Task: estimate the r2SCAN+U result for FeO6RuSr2 in Fm-3m.
Answer: electron effective mass m* 2.20 m0